DFT results

According to PET-OMAD-S (machine-learned potential), NaLi3Cr2O8 (space group C2/m) has an incompressibility of 49 GPa.
According to GGA-PBE, the zinc-blende silicon carbide(1 1 0) surface (hydrogen-terminated film, 9.2 Å thick) has an IP of 5.14 eV.
At the PET-OMat-S (machine-learned potential) level, the neutral Sn_Te defect in Sn3Se2Te (space group P-3m1, no. 164) (24 atoms per supercell, pure elements as reference) shows a formation energy of 1.51 eV.
According to r²SCAN, the (110) surface of MnRhP4 (space group P2/m) (7.3 Å film) (remark: doubtful) has a density of electronic states g(E) within roughly 0.2 eV on either side of the Fermi level of 0.571 states/eV per atom.